HSEsol predicts that Ta6GeSi2 (P-62m) has a volume of 16 Å³/atom.

rVV10 predicts that Ca2CdIBr5 (Cm) (+2.4% uniaxial strain along [010]) has a volume of 33 Å³/atom.